r2SCAN predicts that tetragonal ScRh2Sn (I4/mmm) has a formation energy of -0.94 eV/atom.

r2SCAN predicts that rhombohedral Ba2Mg4Ni6Cu3 (R-3m) has a bulk modulus of 31 GPa.

r²SCAN+rVV10 predicts that rhombohedral ScInS2 (R-3m) has a density of 4.17 g/cm³, an energy above competing phases of 47 meV/atom and a cohesive energy of 4.77 eV/atom.

r2SCAN predicts that the (01-1) surface of triclinic Cs2NiPt3Ge4 (P1) (spin polarization neglected) has a surface energy of 0.45 J/m2.